First-principles data

## monoclinic Li₃MgRh₄Zn₄ in Cm
HSE06 results
calculated bandgap: 0.0 eV

## BiSbSeTe₂, Br-on-Te substitution (Br_Te) (next to 3 Bi) in a sheet, 12.5% Br
r²SCAN results
remark: doubtful
E_vac − E_F: 4.0 eV

## TiMo3S6Se2 in Pmm2, neutral Mo vacancy (next to 6 S), 24-atom cell
r2SCAN+D3(BJ) results
remark: doubtful: the cell, or its vacuum, may be too small for this result
density of states N(E) averaged over approximately E_F ± 0.4 eV: 0.193 states/eV per atom

## rhombohedral Ca₃N₈NaTa₄ in R3̄m
PBEsol results
E_f: -1.3 eV/atom

## tetragonal Pd₂Sc₂Sn (100) in P4/mbm, 11.2 Å film
r2SCAN+SOC results
remark: doubtful: it includes the strain energy of another functional's geometry
E_surf: 1.4 J m⁻²

## Hf4GeC2P in P-6m2, (11-20) surface, 6.6 Å film
PBEsol results
E_surf: 2.5 J m⁻²

## WNi3Zn2 in P4/mmm
r²SCAN results
E_f: -0.1 eV/atom

## tetragonal Nb₆RhW (100) in I4/mmm, 4.6 Å film
r²SCAN results
E_vac − E_F: 4.3 eV

## monoclinic AgAl₄Co₂Ni in C2/m, Fe-on-Co substitution (Fe_Co), 1 in 8
SevenNet-l3i5 (machine-learned potential) results
remark: doubtful: it relaxed to a cell whose proportions differ from the given one's by over 8%
substitutional energy: 0.4 eV

## Ca4Sb2N, (100) film, about 10 Å thick (on the ordered crystal's own axes)
HSE06 results
remark: doubtful: this k-mesh is coarse for a metal
E_vac − E_F: 4.2 eV

## monoclinic BiInSb₂Se₆ in Cm, isolated sheet, 1 layer
r2SCAN+D4 results
cleavage energy: 0.3 J m⁻²

## monoclinic AlGa₄In₃P₆Sb₂ in Pm
PET-OMat-S (machine-learned potential) results
E_f: -0.3 eV/atom